First-principles data

At the r2SCAN+D4 level, As substituting for S (As_S) in monoclinic CdCu2SiS2Se2 (C2, No. 5) (1 out of 8) shows a computed largest gap near EF of 0.856 eV and a computed energy separation between the highest filled and lowest empty states of 0.000 eV.